When hydrogen interstitial (H_i) in a-In-Ga-Zn-O with In:Ga:Zn = 10:1:1 (177-atom sample no. 7, Fermi level at the conduction band minimum, against ½H2) is calculated with DD-PBE0 (remark: a learned potential made the glass; not checked against measurements), the minimum formation energy among the sites for charge +1 is -1.11 eV and the energy of formation at the most favourable site (charge -1, only the hydride included at -1) is 0.16 eV.
We ran DFT-HSE06 on O-site vacancy in 2:1 Ga:Zn amorphous oxide (cation atomic ratio) (168-atom sample no. 7, Fermi level at the conduction band minimum, against ½O2) (remark: a learned potential made the glass; not checked against measurements; corrected for the glass's own relaxation) and found that its minimum formation energy among the sites for charge +2 is 2.93 eV.
When interstitial H in amorphous In-Ga-Zn oxide (In:Ga:Zn = 1:4:1) (174-atom sample no. 5, Fermi level at the conduction band minimum, against ½H2) is calculated with DFT-HSE06 (remark: a learned potential made the glass; not checked against measurements; the trap may ionise in a larger cell), the formation energy at the energetically preferred site for a hydroxyl beside a pair of trapped electrons, net charge -1 is 0.12 eV.
When an O vacancy in amorphous In-Ga oxide (In:Ga = 1:2) (180-atom sample no. 7, Fermi level at the conduction band minimum, against ½O2) is calculated with DD-PBE0 (remark: a learned potential made the glass; not checked against measurements), the minimum formation energy among the sites for charge +2 is 2.80 eV and the minimum formation energy among the sites for charge 0 is 2.47 eV.
When interstitial H in amorphous Ga-Zn oxide (Ga:Zn = 1:1) (162-atom sample no. 2, Fermi level at the conduction band minimum, against ½H2) is calculated with DFT-HSE06 (remark: a learned potential made the glass; not checked against measurements; corrected for the glass's own relaxation), the minimum formation energy among the sites for charge +1 is -0.41 eV.
When interstitial H in amorphous In-Ga-Zn oxide (In:Ga:Zn = 1:1:2) (162-atom sample no. 7, Fermi level at the conduction band minimum, against ½H2) is calculated with DD-PBE0 (remark: a learned potential made the glass; not checked against measurements; corrected for the glass's own relaxation), the minimum formation energy among the sites for charge +1 is -0.52 eV.
We ran HISS on H_i in a-Ga2O3 (180-atom sample no. 2, Fermi level at the conduction band minimum, against ½H2) (remark: a learned potential made the glass; not checked against measurements) and found that its minimum formation energy among the sites for charge +1 is 0.38 eV and its energy of formation at the most favourable site (charge -1, only the hydride included at -1) is -0.64 eV.
When O-site vacancy in 1:1 In:Ga amorphous oxide (cation atomic ratio) (180-atom sample no. 3, Fermi level at the conduction band minimum, against ½O2) is calculated with HSE06 (relaxed in HSE06) (remark: a learned potential made the glass; not checked against measurements), the minimum formation energy among the sites for charge 0 is 2.45 eV.
We ran HSE06 (relaxed in HSE06) on oxygen vacancy, low-density amorphous InGaZnO4, 4.75 g/cc (168-atom sample no. 4, Fermi level at the conduction band minimum, against ½O2) (remark: a learned potential made the glass; not checked against measurements) and found that its minimum formation energy among the sites for charge +2 is 2.72 eV.
When hydrogen interstitial defect in a-In-Zn-O, In/Zn = 1/1 (162-atom sample no. 6, Fermi level at the conduction band minimum, against ½H2) is calculated with HSE06 (relaxed in HSE06) (remark: a learned potential made the glass; not checked against measurements), the minimum formation energy among the sites for charge +1 is -1.20 eV and the energy of formation at the most favourable site (charge -1, only the hydride included at -1) is 0.51 eV.
We ran HISS on an O vacancy in amorphous In-Ga-Zn oxide (In:Ga:Zn = 4:1:1) (174-atom sample no. 1, Fermi level at the conduction band minimum, against ½O2) (remark: a learned potential made the glass; not checked against measurements) and found that its minimum formation energy among the sites for charge 0 is 2.79 eV.
We ran DFT-r2SCAN on interstitial H in amorphous In-Ga-Zn oxide (In:Ga:Zn = 5:1:6) (162-atom sample no. 1, Fermi level at the conduction band minimum, against ½H2) (remark: a learned potential made the glass; not checked against measurements) and found that its minimum formation energy among the sites for charge +1 is -1.42 eV and its energy of formation at the most favourable site (charge -1, only the hydride included at -1) is 1.10 eV.